Calculations on the chd ligand (1,3-cyclohexadiene) bound to the Rh(100) surface (chd: 1,3-cyclohexadiene) with detailed balance with unit sticking on RPBE//rev-vdW-DF2 (remark: the same calculation in rev-vdW-DF2 missed its lab check on binding energies) yield a log10(k$_{des}$/s⁻¹) at 200 °C of 7.3, a log10(k$_{des}$/s⁻¹) at 300 °C of 9.2 and a log10(k$_{des}$/s⁻¹) at 400 °C of 10.5.
Calculations on a boron substitutional on magnesium neighboring a nitrogen substitutional on oxygen in magnesium oxide (Fm$\bar{3}$m, No. 225) (charge 0, atom: Mg with 5 O at 2.02 to 2.17 Å, 1 N at 2.12 Å and 1 B at 2.35 Å, 2.1 Å from the defect) with r²SCAN yield a QTAIM atomic charge of Mg in the ground state of 1.65 e and a shift in the QTAIM atomic charge of Mg from its value in the defect-free crystal of -0.02 e.
Calculations on an In atom (bonded to 6 O; 3.94 Å from the defect) at an O vacancy holding one H (charge -1; as H on metal; the missing O was bonded to 3 In and 1 Zn; nearest metals In at 2.0 Å, Zn at 2.2 Å, In at 2.3 Å, In at 2.3 Å and Ga at 3.0 Å) in amorphous In-Ga-Zn oxide (In:Ga:Zn = 3:1:1) with LAK on r2SCAN geometries (remark: such values missed their lab check, which had only other elements; a learned potential made the glass; it may ionize in a larger cell; metals trap two of the electrons, and in HSE06 such forms are almost never as stable as charge +1; includes a lasting rearrangement of the glass) yield a ¹¹⁵In nuclear quadrupole coupling constant (C_Q) of -156 MHz.
With r2SCAN on HSE06 geometries, we obtain for an aluminum substitutional on gallium neighboring a fluorine interstitial in wurtzite gallium nitride (charge 0, spin 1/2, about Cs symmetry, nucleus: Ga with 4 N at 1.88 to 1.95 Å, 1.88 Å from the atom with the most spin) (remark: this charge is never the stable one; the isotropic part lacks core polarization; in a test radical the isotropic part was over 25% off the all-electron value) an isotropic hyperfine parameter a(⁶⁹Ga) of -108 MHz and an anisotropic part (A∥ − a$_{iso}$)/2 of the ⁶⁹Ga hyperfine interaction of 1.27 MHz.
With r²SCAN, we obtain for Fe on C's site in 3C-SiC (F-43m) (charge +3, 3 unpaired electrons, Fe relaxed off the site, like an interstitial beside a vacancy) an off-center displacement of Fe of 1.54 angstrom.
Calculations on a single Fe adatom on diamond(111), with one H on each top C atom with HSE06+D3(BJ)//r2SCAN+rVV10 (remark: the same calculation in r2SCAN+rVV10 missed its lab check on metal adatoms) yield an energy change on adsorbing an isolated atom on the surface (negative if bound) of -0.193 eV.
Calculations on a gain peak (mostly the antisymmetric deformation of CH3 bonded to N; the 2nd highest in wavenumber of 3 such) in the infrared difference spectrum (after less before, reacting groups only, field normal to the surface, 20 cm-1 line width) of the step O-H* + Hf(NMe2)4 → O-Hf(NMe2)3* + HNMe2 on β-Si$_{3}$N$_{4}$(0001) with OH and NH coverages of 6.0 and 6.0 nm⁻² (in-plane cell area of 1.5 nm²) with r2SCAN+rVV10 (remark: not checked against measurements; the product may have lower forms) yield an integrated absorption intensity A gained per cell, as for one IR line of equal height of 10 km/mol.
With r2SCAN+rVV10 on rev-vdW-DF2 geometries, we obtain for an ordered monolayer of the alcohol C4H10O (R-OH → RO* + H*, R = butyl, H* on a surface anion) on bare tetragonal SrTiO3(001), SrO-ended (remark: not checked against measurements; a small difference, which magnifies errors) a reaction energy ΔE$_{r}$ per molecule inserted into the monolayer (from 3.30 to 4.95 molecules/nm², negative if downhill) of -1.2 eV.